Simulation summary

We ran G0W0+BSE on an isolated sheet of ordered MoSe1.75S0.25 (#160) (1-layer) and found that its binding energy of the lowest Q = 0 exciton is 0.502 eV and its lowest dipole-allowed exciton energy is 1.899 eV.
We ran HSE06+BSE on the (010) surface of Ba2Se3 (P-1) (4.9 Å film) and found that its binding energy of the lowest Q = 0 exciton is 1.534 eV and its lowest dipole-allowed exciton energy is 1.816 eV.
We ran HSE06+BSE on Lu2SbPO8 (#111) (remark: doubtful) and found that its binding energy of the lowest Q = 0 exciton is 1.141 eV, its lowest dipole-allowed exciton energy is 3.587 eV and its refractive index at 589 nm including excitonic effects is 2.003.
We ran HSE06+BSE on the (10-10) BiAgCa surface (#186) (4.2 Å slab) and found that its binding energy of the lowest Q = 0 exciton is 0.517 eV.
When NbTaCdO6 (#8) is calculated with HSE06+BSE, the binding energy of the lowest Q = 0 exciton is 0.640 eV, the lowest dipole-allowed exciton energy is 4.578 eV and the refractive index at 589 nm including excitonic effects is 2.202.
We ran HSE06+BSE on MgCaO6 (#5) and found that its binding energy of the lowest Q = 0 exciton is 2.654 eV.
When an isolated sheet of ScLuS2Br2 (#25) (1-layer) is calculated with HSE06+BSE (remark: doubtful), the binding energy of the lowest Q = 0 exciton is 0.904 eV and the lowest dipole-allowed exciton energy is 2.482 eV.
We ran HSE06+BSE on TaBaSbO6 (#149) and found that its binding energy of the lowest Q = 0 exciton is 0.678 eV and its refractive index at 589 nm including excitonic effects is 2.043.